Simulation summary

amorphous SiO₂ with 4.1 OH/nm², tetrakis(dimethylamido)hafnium adsorbed on a full inhibitor layer of benzotriazole (bound by benzotriazole + OH* → C6H4N3* + H2O; 2.1 per nm²), 1.45 nm² cell | transition-state theory on HSE06-D3(BJ)//r2SCAN+rVV10 (remark: not checked against measurements; one patch of a glass that a learned potential made; the slab has a lower form; with estimated vibrations) | Arrhenius activation energy of molecular desorption at 250 °C: 0.83 eV | common logarithm of k_des in s⁻¹ for the molecularly adsorbed species leaving intact at 150 °C: 9.1 | common logarithm of k_des in s⁻¹ for the molecularly adsorbed species leaving intact at 250 °C: 11.1 | common logarithm of k_des in s⁻¹ for the molecularly adsorbed species leaving intact at 350 °C: 12.3
amorphous Si3N4 with 4.3 NH2 and 4.3 NH per nm², iodoethane adsorbed, 1.16 nm² cell | transition-state theory on ωB97M-V//r2SCAN+rVV10 (remark: not checked against measurements; one patch of a glass that a learned potential made; the slab has a lower form) | Arrhenius activation energy of molecular desorption at 250 °C: 0.52 eV | common logarithm of k_des in s⁻¹ for the molecularly adsorbed species leaving intact at 150 °C: 10.2 | common logarithm of k_des in s⁻¹ for the molecularly adsorbed species leaving intact at 250 °C: 11.4 | common logarithm of k_des in s⁻¹ for the molecularly adsorbed species leaving intact at 350 °C: 12.2 | common logarithm of k_des in s⁻¹ for the molecularly adsorbed species leaving intact at 450 °C: 12.8